At the HSE06 ΔSCF on r2SCAN geometries level, a Ga atom (with a share of the trapped electrons; neighbours O at 1.92 and 2.04 Å; nearest metal Zn at 2.68 Å; 2.22 Å from the defect) at an O vacancy holding one H (charge -1; as H on metal; the missing O was bonded to 1 In, 2 Ga and 1 Zn; nearest metals Zn at 2.1 Å, In at 2.2 Å, Ga at 2.2 Å, Ga at 2.8 Å and Zn at 3.1 Å) in a-In–Ga–Zn–O with cation ratio In:Ga:Zn = 1:4:1 (remark: not checked against measurements; a learned potential made the glass; it may ionize in a larger cell; metals trap two of the electrons, and in HSE06 such forms are almost never as stable as charge +1; without the cell's charged background, about 0.2 eV higher per unit of positive charge) shows a ΔBE(Ga 2p) relative to the Ga mean in the defect-free film of -1.07 eV.